compound  system  method  result
product complex for the gas-phase ligand-exchange reaction MoF5 + BCl3 → MoClF4 + BCl2F  in the doublet electronic state  ωB97X-D3(BJ)  B-F distance (bond that the reaction forms) 1.36 Å; B-F Mayer bond order (bond that the reaction forms) 1.00
gas-phase ligand-exchange reaction RuH(O)F3 + BH3 → RuH2(O)F2 + BH2F  -  ωB97X-D3(BJ)  B-F distance (new bond in the second product) 1.32 Å; B-F Mayer bond order (new bond in the second product) 1.21; Hirshfeld charge on the B in the second product 0.26 e